DFT results

triclinic MgSc₇Cr₈Te₈O₄₈ in P-1, triclinic by r²SCAN+U -> bulk modulus 172 GPa
cubic CoGaSn intermetallic in F-43m, cubic, Se interstitial by r2SCAN meta-GGA (remark: with one Ga atom pushed out of its site, with the framework broken) -> binding energy of one added Se atom -1.49 eV
monoclinic Lu₂O₂(O₂) in C2/m, monoclinic by r2SCAN meta-GGA -> formation energy -3.20 eV per atom
tetragonal Sm₅Ir₃ intermetallic in P4/ncc, tetragonal, neutral Ir monovacancy by r2SCAN meta-GGA (remark: 4f moments left out) -> change of the net moment by a vacancy 0.00 μB
2H-AuAlO₂ in P6₃/mmc, hexagonal by HSE06 hybrid DFT -> calculated band gap 1.79 eV
hexagonal PtTl intermetallic in P6₃/mmc, hexagonal by r2SCAN meta-GGA -> formation energy -0.19 eV per atom
MnPdO4 in P21/c by r2SCAN meta-GGA -> shear modulus 117 GPa, Young's modulus 298 GPa
monoclinic chromium titanium telluride (CrTiTe₄) in C2/m, monoclinic, scheme: MBD-FI, parts: layers by HSE06+MBD-FI (on r²SCAN+rVV10's structures) -> exfoliation energy in HSE06+MBD-FI 19.73 meV/Å²
realgar (As₄S₄) in P2₁/c, monoclinic, (111) face by r²SCAN+rVV10 -> surface energy 0.17 J/m²
hexagonal SrPd₂In intermetallic in P6₃/mmc, hexagonal by r2SCAN meta-GGA -> density 7.27 g/cm³, energy above competing phases 13 meV/atom, cohesive energy 3.79 eV/atom, states at Fermi level 0.44 per eV per atom
rhombohedral HoSbTe₃ in R-3m, rhombohedral by r²SCAN+rVV10 -> shear modulus 17 GPa, Young's modulus 43 GPa
monoclinic protactinium tantalum oxide (PaTaO₅) in C2/c, monoclinic by an optimally tuned hybrid (PBE-based) -> tuned share of exact exchange at short range 24.8 %, spread of the Wannier function that it's tuned on 1.11 Å²